Ir-Rh-Au-Zn compound IrRhAu4Zn10 (space group Cmmm)
functional: DFT-LDA
remark: doubtful: it includes the strain energy of another functional's geometry
energy of mixing from IrAu2Zn5 and RhAu2Zn5 in the I4/mmm structure: -0.024 meV/atom